Calculated properties

At the HSE06//r2SCAN+rVV10 level, the removal of one surface atom as SiI2(g) on I-covered Si(111) at 10.4 I atoms/nm², starting from the clean (2×2) reconstruction with adatoms and rest atoms (1.53 nm² surface cell) (remark: not checked against measurements; a rebuilt layer, which a real surface needn't reach; an upper bound) shows a removal energy (at the easiest site found, with any ligands taken from the surface) of 1.75 eV.
According to rev-vdW-DF2//r2SCAN+rVV10, the removal of one surface atom as Ag(g) on silver (111) surface, bare before adsorption, with 1.2 × 10¹⁴ Br atoms/cm² adsorbed (0.86 nm² surface cell) (remark: not checked against measurements; an upper bound) has a removal energy (at the easiest site found, with any ligands taken from the surface) of 3.14 eV.
At the RPBE//r2SCAN+rVV10 level, the removal of one surface atom as SiF(g) on initially bare 4H-SiC(112̄0) after adsorption of 7.5 HF per nm² (1.07 nm² surface cell) (remark: not checked against measurements; an upper bound) shows a removal energy (at the easiest site found, with any ligands taken from the surface) of 7.77 eV.